diamond cubic Si (Fd-3m), In on Si's site next to interstitial Fe, charge +1, spin 2, about Cs symmetry, nucleus: Si with 4 Si at 2.36 to 2.41 Å and 1 Fe at 2.83 Å, 2.83 Å from the atom with the most spin by HSE06 (remark: the isotropic part lacks core polarization) -> weakest principal silicon-29 hyperfine coupling -4.54 MHz, intermediate-magnitude principal value of the ²⁹Si hyperfine tensor -6.08 MHz, ²⁹Si A-tensor eigenvalue of greatest magnitude -6.54 MHz